Q: What does DFT (r2SCAN) give for interstitial He in NaU2Hf4P7 in P63/mmc?
A: The single-atom helium binding energy in the host is -0.98 eV, the volume change on inserting one He atom is 10.0 Å3 and the change in total magnetization of the cell upon insertion of one He atom is 0.04 Bohr magnetons.

Task: estimate the DFT (r2SCAN) result for the point defect He_i in CaMg5N4 in P6_3/mmc, #194.
Answer: single-atom helium binding energy in the host -0.85 eV, volume change on inserting one He atom 2.1 Å3 and change in total magnetization of the cell upon insertion of one He atom 0.00 Bohr magnetons

Q: What does DFT-PBEsol give for the point defect He_i in U2Ni9Al in Immm, #71?
A: The single-atom helium binding energy in the host is -2.00 eV, the volume change on inserting one He atom is 4.8 Å3 and the change in total magnetization of the cell upon insertion of one He atom is 0.00 Bohr magnetons.

Q: What does DFT (r2SCAN) give for the point defect He_i in Ca2Y3Ni10Ir2 in Imm2, #44 (remark: in a cell of 17 atoms)?
A: The single-atom helium binding energy in the host is -0.76 eV and the volume change on inserting one He atom is 1.9 Å3.

Task: estimate the DFT (r2SCAN) result for the point defect He_i in NaPd3Si2 in Imm2, #44 (remark: in a cell of 12 atoms).
Answer: single-atom helium binding energy in the host -0.84 eV and volume change on inserting one He atom 2.9 Å3

Task: estimate the DFT (r2SCAN) result for the point defect He_i in Hf3O3N2 in Cmc2_1, #36.
Answer: single-atom helium binding energy in the host -0.32 eV, volume change on inserting one He atom 0.9 Å3 and change in total magnetization of the cell upon insertion of one He atom 0.00 Bohr magnetons

Task: estimate the DFT (r2SCAN) result for interstitial He in Na2NiGa6Al20O41 in C2/m.
Answer: single-atom helium binding energy in the host -0.27 eV and volume change on inserting one He atom -3.5 Å3

Task: estimate the DFT (r2SCAN) result for interstitial He in Hf4SiC2 in Cmcm (remark: in a cell of 28 atoms).
Answer: single-atom helium binding energy in the host -2.85 eV and volume change on inserting one He atom 2.6 Å3